intermetallic ZnIn8 (space group No. 139)
functional: SevenNet-l3i5 (machine-learned potential)
average volume per atom: 27 A^3/atom

intermetallic CoNi2In3 (space group No. 164)
functional: rVV10
density of states within about 0.2 eV of the Fermi energy: 0.699 states/eV per atom
spin polarization around the Fermi energy: -36.64 %
max. atomic spin moment m_s: 0.827 μ_B
MAE (positive for easy axis): -0.008 meV atom⁻¹
MAE density (easy axis if positive): -0.084 MJ/m³
element-resolved orbital moment for the most magnetic element: 0.067 μ_B

Sn2Pb2S3Te (space group No. 25)
functional: PET-OMat-S (machine-learned potential)
minimum optical phonon frequency ω_min at the Γ point (imaginary modes negative): -107.2 cm^-1

intermetallic CrNi3 (space group No. 47)
functional: DFT-PBEsol
Poisson's ratio (Voigt–Reuss–Hill average): 0.295
polycrystalline longitudinal sound velocity: 6.651 km/s
isotropic aggregate V_S: 3.586 km/s
Debye temperature from elastic wave velocities: 544.8 K